DFT results

According to r2SCAN-L, cubic RuVCoGa [F-43m] has a cell volume per atom of 13 Å³ per atom. According to DFT (r2SCAN), trigonal Cd2Sn4Se5Te [P3m1] has a cell volume per atom of 27 Å³ per atom. According to DFT (r2SCAN), trigonal CdMg5Te6 [P3m1] has a cell volume per atom of 34 Å³ per atom. According to hybrid DFT (HSE06), rhombohedral Cs3Rb2CuSbP [R3m] has a cell volume per atom of 39 Å³ per atom. At the hybrid DFT (HSE06) level, AlGa4NP4 [P1] (-0.8% biaxial strain in the (001) plane) shows a cell volume per atom of 18 Å³ per atom. At the hybrid DFT (HSE06) level, CdZn5S5Se [P3m1] shows a cell volume per atom of 21 Å³ per atom. At the DFT (r2SCAN) level, SrTeWO6 [P3] shows a cell volume per atom of 15 Å³ per atom. According to PET-OMat-S (machine-learned potential), BeHg4Te5 [I-4] (+1.6% biaxial strain in the (001) plane) has a cell volume per atom of 34 Å³ per atom.